Compound & Symmetry & Functional & Formation energy [eV/atom] \\
\hline
TbCu(SO₄)(OH)₃ & Pnma, no. 62 & DFT (r2SCAN) & -1.8 \\
MoNi2Pt5 & Pbam & DFT (r2SCAN) & -0.2 \\
Li2BeI4 & I-42m & r2SCAN+rVV10 & -1.0 \\
Ca₂Pd₃AuAl₄ & P4̄m2, no. 115 & DFT (r2SCAN) & -0.8 \\
SrLaAl₄ & F4̄3m, no. 216 & DFT (r2SCAN) & -0.4 \\
Rb₂KAsF₆ & Fm3̄m, no. 225 & DFT (r2SCAN) & -2.7 \\
Ce₂Ni₃OsSi₄ & P4̄m2, no. 115 & DFT (r2SCAN) & -0.8 \\
HfVGa & Imma, no. 74 & DFT (r2SCAN) & -0.4 \\